Simulation summary

According to r²SCAN, cubic ZrAuIn [F-43m, no. 216] (temperature: 300) has a LTC in the direction of easiest heat flow at 300 K from the phonon Boltzmann equation at the r2SCAN level of 12.75 W m⁻¹ K⁻¹, an average lattice thermal conductivity κ<sub>L</sub> at 300 K without isotope scattering (Boltzmann transport equation, r2SCAN) of 12.86 W m⁻¹ K⁻¹, a fractional four-phonon contribution to the inverse lifetime of heat-carrying phonons at 300 K from Boltzmann transport theory at the r2SCAN level of 5.6 %, a phonon MFP at 50% of cumulative κ<sub>L</sub> at 300 K from the Boltzmann transport equation with r2SCAN of 73.0 nm, an aa component of the lattice thermal conductivity tensor at 300 K (BTE with r2SCAN force constants) of 12.75 W m⁻¹ K⁻¹ and a phonon thermal conductivity along b at 300 K from r²SCAN Boltzmann transport calculations of 12.75 W m⁻¹ K⁻¹.

At the r²SCAN level, tetragonal Mn<sub>2</sub>Al [I4/mmm, no. 139] (temperature: 300) (remark: without scattering by electrons or spins; metallic, and in good metals electrons carry most of the heat; the lattice part leaves out scattering by electrons, so may be too high) shows a LTC in the direction of easiest heat flow at 300 K from the phonon Boltzmann equation at the r2SCAN level of 21.96 W m⁻¹ K⁻¹, an average lattice thermal conductivity κ<sub>L</sub> at 300 K without isotope scattering (Boltzmann transport equation, r2SCAN) of 19.60 W m⁻¹ K⁻¹, an aa component of the lattice thermal conductivity tensor at 300 K (BTE with r2SCAN force constants) of 21.96 W m⁻¹ K⁻¹, a phonon thermal conductivity along b at 300 K from r²SCAN Boltzmann transport calculations of 21.96 W m⁻¹ K⁻¹ and a lattice thermal conductivity along the c axis at 300 K (BTE, r2SCAN) of 14.88 W m⁻¹ K⁻¹.